Computed values

r2SCAN+D3(BJ)-ATM run on tetragonal La₄PSe₃ (I4/mmm, tetragonal) finished: volume = 28.0 Å³ per atom
PBEsol run on (010)-oriented monoclinic Ca₃Ga₂Ge₄ surface (C2/m, monoclinic), 4.1 Å thick film finished: electron affinity = 3.79 eV
SOGGA run on SrAuP (I-4m2) finished: density of states within about 0.4 eV of the Fermi level = 0.239 states/eV per atom
r2SCAN run on (100)-oriented tetragonal MgPt₂Ni surface (I4/mmm, tetragonal), 7.8 Å thick film (remark: doubtful) finished: spin polarisation near the Fermi level = -43.68 %
r2SCAN+SOC run on monoclinic Ba₂Cu₂Cd₂S₅ (C2/m, monoclinic) (remark: doubtful: it includes the strain energy of another functional's geometry) finished: energy of formation = -1.26 eV per atom
WC run on hexagonal LaPdNi₃B (P6/mmm, hexagonal), Mn replacing Ni, site fraction 1/18 (remark: doubtful: it includes the strain energy of another functional's geometry) finished: substitution energy = 0.92 eV
r2SCAN+D3(BJ) run on monoclinic Hf₂Nb₂S₅Te₃ (Pm, monoclinic), Bi replacing Te (site 3 of 3), site fraction 1/6 (remark: doubtful: the average over energy may be far from the value at the Fermi level itself, and can even change the other way) finished: density of states within about 0.4 eV of the Fermi level = 0.465 states/eV per atom
HSE06 run on stannite-type CuMn₂InSe₄ (I-42m, tetragonal) finished: calculated widest gap near the Fermi level = 1.897 eV, calculated gap between filled and empty levels = 1.897 eV, largest spin moment on one atom = 4.511 μB
PET-OMat-S (machine-learned potential) run on cubic Ti₃Sn (Pm-3m, cubic), Fe replacing Ti, site fraction 1/24 finished: substitution energy = 0.34 eV
LDA run on monoclinic tantalum ditelluride (TaTe₂) (Cm, monoclinic) finished: density of states within about 0.4 eV of the Fermi level = 0.634 states/eV per atom
r2SCAN+D3(BJ)-ATM run on (010)-oriented monoclinic In₂PAs surface (Cm, monoclinic), 6.3 Å thick film (remark: doubtful: it includes the strain energy of another functional's geometry) finished: surface energy = 0.78 J/m²
PBEsol run on InMnVF6 (P312), neutral Mn interstitial, 27-atom cell (remark: doubtful) finished: calculated widest gap near the Fermi level = 1.207 eV